Simulation summary

compound; space group; system; theory; remark; result; experimental value
MgSn2O4; Imma; neutral Mg vacancy, 28-atom cell, from the pure elements; PBE+D3(BJ); -; formation energy 4.51 eV; -
defect chalcopyrite mercury gallium selenide; -; Ti dopant on a Ga site (site 1 of 2), 25% Ti; DFT-HSE06; doubtful; calculated widest gap near the Fermi level 0.800 eV; undoped HgGa2Se4 (I-4): band gap 1.95 eV (single crystal, photoelectric measurements)
NaAgSc₂Te₂Se₂; P4/mmm, No. 123; -; PET-MAD-S 1.6 (machine-learned potential); -; bulk modulus 66 GPa; -
Fe₂CoPd; P4/mmm, No. 123; (110) surface plane, 5.8 Å film; DFT-PBE; -; "density of states within about 0.2 eV of the Fermi level 0.694 states/eV per atom; largest spin moment on one atom 2.997 μB"; -
beta-gallium(II) sulfide; P6₃/mmc, No. 194; two-dimensional structure, 3 layers; PBE+D3(BJ); -; electron affinity 3.91 eV; -
MgCd₂C₃N₆; C2/m, No. 12; (010) surface plane, 15.5 Å film; DFT (LDA); -; ionization potential 5.27 eV; -
Ga3AlO6; R3; Pb substituting for Al, 1 in 4; PW91; doubtful; net spin moment of the cell 0.926 μB; -
wurtzite gallium nitride; -; neutral Ga vacancy, 36-atom cell, N-rich; SevenNet-l3i5+D3(BJ) (machine-learned potential); -; formation energy 6.07 eV; -